Computed values

According to r²SCAN, monoclinic In<sub>3</sub>GaAl<sub>4</sub>N<sub>2</sub>P<sub>6</sub> (space group Cm) has an energy of mixing from In2Al2NP3 and Ga2Al2NP3 in the P3m1 structure of 39.43 meV/atom.